Computed values

Ga2NI (space group #156) by rVV10 -> heat of formation -0.07 eV atom⁻¹